First-principles data

We ran PBEsol on Au2AgSi [R-3m, no. 166] and found that its lowest ω_opt(Γ) (< 0 if imaginary) is 53.76 cm^-1, its ab-plane electron-phonon resistivity at 300 K is 12.90 μΩ-cm, its c-axis resistivity due to electron-phonon scattering at 300 K is 12.79 μΩ-cm, its total EPC strength λ is 0.596 and its mean free path l_e of conduction electrons at 300 K is 8.184 nm.

When KNa2Au3P2 [R-3m, no. 166] (+4.5% shear strain between [1-100] and [0001]) is calculated with PBEsol, the lowest ω_opt(Γ) (< 0 if imaginary) is 34.94 cm^-1.

When Cs2NaIrCl6 [Fm-3m] (-0.8% uniaxial strain along [110]) is calculated with PBEsol, the lowest ω_opt(Γ) (< 0 if imaginary) is 47.00 cm^-1, the relative permittivity ε_r (electronic contribution, averaged over directions) is 3.352 and the orientationally averaged refractive index in the long-wavelength limit is 1.831.

We ran r²SCAN on KIn4I5 [I4/m] and found that its lowest ω_opt(Γ) (< 0 if imaginary) is 15.39 cm^-1, its relative permittivity ε_r (electronic contribution, averaged over directions) is 5.758 and its orientationally averaged refractive index in the long-wavelength limit is 2.400.

We ran HSE06 on Nb6RhGa [Pm-3] and found that its lowest ω_opt(Γ) (< 0 if imaginary) is 107.6 cm^-1.

When PbWO3 [Pm-3m] is calculated with HSE06, the lowest ω_opt(Γ) (< 0 if imaginary) is 52.28 cm^-1.

When ZrNiAuAl [P-3m1, no. 164] is calculated with PET-OMat-S (machine-learned potential), the lowest ω_opt(Γ) (< 0 if imaginary) is 83.16 cm^-1.

When Sc3Ga2Al2N7 [R-3m, no. 166] (on the lattice of Sc3In2Al2N7) is calculated with PET-OMat-S (machine-learned potential), the lowest ω_opt(Γ) (< 0 if imaginary) is -157.3 cm^-1.

When Sn3S4Se2 [C2/m, no. 12] (-3% uniaxial strain along [010]) is calculated with rVV10, the lowest ω_opt(Γ) (< 0 if imaginary) is 43.89 cm^-1.

When MgGaAlSeS2Te [P1, no. 1] (-0.8% biaxial strain in the (001) plane) is calculated with PBEsol, the lowest ω_opt(Γ) (< 0 if imaginary) is 69.92 cm^-1, the relative permittivity ε_r (electronic contribution, averaged over directions) is 6.277 and the orientationally averaged refractive index in the long-wavelength limit is 2.505.

We ran PBEsol on Zr2Zn2Ag2InAl [P-4m2, no. 115] and found that its lowest ω_opt(Γ) (< 0 if imaginary) is 33.48 cm^-1.

We ran PBEsol on ScTlGeBr6 [P312, no. 149] and found that its lowest ω_opt(Γ) (< 0 if imaginary) is 18.95 cm^-1, its relative permittivity ε_r (electronic contribution, averaged over directions) is 4.799 and its orientationally averaged refractive index in the long-wavelength limit is 2.191.

When Ta3Cu [P4/mmm, no. 123] is calculated with r²SCAN, the lowest ω_opt(Γ) (< 0 if imaginary) is 110.6 cm^-1.

We ran PBEsol+D3(BJ) on MgZn3S2Te2 [Amm2, no. 38] and found that its lowest ω_opt(Γ) (< 0 if imaginary) is 33.48 cm^-1.

We ran r²SCAN on GaAlBi2 [R3m, no. 160] (remark: metallic, and in good metals electrons carry most of the heat; the lattice part leaves out scattering by electrons, so may be too high) and found that its lowest ω_opt(Γ) (< 0 if imaginary) is 35.82 cm^-1, its average lattice thermal conductivity at 300 K is 18.34 W/m·K, its κ_ph(300 K) perpendicular to the c axis is 18.46 W/m·K, its c-axis κ_lat at 300 K is 18.10 W/m·K and its mean κ_lat of the monoisotopic crystal at T = 300 K is 18.42 W/m·K.

We ran LDA on AuPdSn [F-43m, no. 216] and found that its lowest ω_opt(Γ) (< 0 if imaginary) is 117.7 cm^-1.